{"formula": "GeSe6Sn4", "sg": "C2/m", "xc": "MACE-MPA-0 (machine-learned potential)", "shear sound speed (polycrystalline) [km s⁻¹]": 1.768, "θ_D from elastic constants [K]": 195.3}